Relaxed structures from a DFT study of Al on Hf's site next to C on O's site in HfZrO4 (Pc); polar orthorhombic phase, Hf and Zr in alternate (001) planes, on the O site with 2 Hf and 1 Zr at a mean 2.11 Å

They can include metastable forms, forms that only their symmetry keeps from distorting, and reference structures, such as a clean host or a free molecule. Many lattices were held, and may come from another functional. Learned potentials proposed many of the starting structures, and made any amorphous part.

A supercell with the defect (1 Al, 1 C, 23 Hf, 95 O and 24 Zr atoms, net moment 1 μB), relaxed in HSE06:
144
Lattice="-5.2731 -10.1022 5.0861 -5.25 5.0511 -10.1482 5.2808 -5.0511 -10.1641" pbc="T T T"
Zr -0.128 -1.186 -17.775
O -1.393 -4.868 -16.495
O -1.369 0.237 -16.489
O -0.714 -2.171 -15.97
Hf 0.17 -3.848 -15.253
Hf -2.463 -1.136 -15.262
Hf -2.433 -6.218 -15.233
O -3.806 -5.24 -13.959
O -1.184 -4.867 -13.979
O -3.85 -0.1 -13.989
O -1.196 0.183 -13.963
O -1.905 -7.246 -13.453
O 0.704 -2.866 -13.455
O -4.54 -7.922 -13.424
O -4.55 -2.878 -13.405
O -1.944 -2.161 -13.429
Zr -2.774 -8.914 -12.675
Zr -5.419 -6.243 -12.682
Zr -0.163 -6.24 -12.699
Zr -2.769 -3.859 -12.69
Zr 2.488 -3.839 -12.701
Zr -0.151 -1.187 -12.696
Zr -2.729 1.194 -12.628
O 1.232 -5.242 -11.457
O -4.03 -10.294 -11.407
O -1.407 -9.932 -11.41
O -4.043 -5.235 -11.402
O -1.41 -4.889 -11.433
O 3.86 -4.875 -11.428
O -4.01 -0.204 -11.393
O -1.385 0.167 -11.39
O -3.382 -7.893 -10.893
O -6.063 -7.256 -10.869
O -0.727 -7.269 -10.918
O -3.334 -2.862 -10.856
O 1.928 -2.848 -10.949
O -0.722 -2.213 -10.908
O -5.97 -2.19 -10.842
O -3.302 2.174 -10.793
Hf -2.451 -11.28 -10.156
Hf 2.824 -6.237 -10.163
Hf 0.191 -3.894 -10.201
Hf -5.089 -8.926 -10.15
Hf 0.185 -8.907 -10.13
Hf -2.44 -6.236 -10.142
Hf -5.049 -3.871 -10.133
Hf -2.421 -1.19 -10.119
Hf -5.056 1.18 -10.144
O 1.438 -5.227 -8.953
O -3.827 -10.276 -8.897
O -1.184 -9.942 -8.9
O -3.823 -5.245 -8.883
O -6.465 -4.858 -8.881
O -1.173 -4.874 -8.919
O 4.071 -4.876 -8.904
O -3.807 -0.188 -8.869
O -6.442 0.188 -8.883
O -1.184 0.205 -8.88
O 0.788 -2.853 -8.519
O -1.919 -12.277 -8.367
O -4.575 -7.919 -8.353
O -1.913 -7.275 -8.401
O -7.221 -7.226 -8.37
O 3.344 -7.224 -8.356
O 0.71 -7.913 -8.342
O -4.54 -2.867 -8.338
O -7.192 -2.17 -8.325
O -1.855 -2.194 -8.326
O -4.54 2.169 -8.322
Zr 2.446 -3.924 -7.659
Zr -0.043 -1.216 -7.658
Zr -0.15 -11.284 -7.612
Zr -2.781 -8.917 -7.618
Zr 2.474 -8.897 -7.603
Zr -5.42 -6.234 -7.599
Zr -8.051 -3.854 -7.581
Zr -2.744 -3.889 -7.611
Zr -5.41 -1.181 -7.614
Zr -2.753 1.16 -7.598
Zr -0.141 -6.193 -7.547
O 1.361 -5.323 -6.421
O -1.546 -5.043 -6.433
O -4.051 -10.287 -6.332
O 1.224 -10.295 -6.337
O -1.414 -9.935 -6.337
O -9.311 -5.229 -6.304
O -4.101 -5.205 -6.324
O -6.694 -4.871 -6.323
O -4.058 -0.174 -6.324
O -1.405 0.004 -6.315
O 1.69 -2.616 -5.988
O -0.717 -12.31 -5.813
O -3.361 -7.898 -5.825
O 1.933 -7.94 -5.766
O -5.996 -7.262 -5.815
O -0.71 -7.279 -5.774
O -8.613 -2.851 -5.786
O -3.224 -2.85 -5.789
C 0.229 -2.62 -5.844
O -5.954 -2.194 -5.795
O -3.339 2.171 -5.785
Hf 0.182 -13.967 -5.06
Hf -2.447 -11.299 -5.069
Hf -5.079 -8.927 -5.072
Hf 0.189 -8.939 -5.069
Hf -2.46 -6.242 -5.078
Hf -5.076 -3.868 -5.065
Hf -7.708 -6.226 -5.042
Hf -2.539 -1.128 -5.007
Al 0.144 -3.926 -4.421
O -3.801 -10.263 -3.816
O -1.189 -9.927 -3.806
O -9.088 -5.225 -3.791
O -3.82 -5.22 -3.803
O -6.439 -4.869 -3.808
O -1.206 -4.88 -3.798
O -3.852 -0.165 -3.82
O -1.221 0.193 -3.811
O -1.902 -12.303 -3.297
O -4.544 -7.898 -3.295
O -4.521 -2.839 -3.301
O -1.875 -2.201 -3.326
O -7.189 -7.224 -3.246
O -1.918 -7.218 -3.248
O 0.693 -2.923 -3.019
Zr -2.786 -8.891 -2.524
Zr -0.156 -6.276 -2.49
Zr -5.417 -6.236 -2.522
Zr -2.791 -3.872 -2.529
Zr -0.166 -1.151 -2.505
O -4.038 -10.186 -1.264
O -1.401 -9.889 -1.252
O -1.413 -4.865 -1.252
O -4.059 -5.215 -1.244
O -3.363 -7.868 -0.706
O -6.015 -7.295 -0.748
O -3.36 -2.85 -0.732
O -0.72 -2.186 -0.69
Hf -2.441 -11.197 0.011
Hf -5.093 -8.922 0.019
Hf -2.459 -6.206 0.023
O -3.858 -10.291 1.283
O -3.833 -5.221 1.277
O -4.573 -7.925 1.809
